Computed values

At the PBEsol level, model 824159 of the silicon (001) surface with an extra 1 Ge, 1 P and 3 H shows a total energy change from the initial state of -2.59 eV.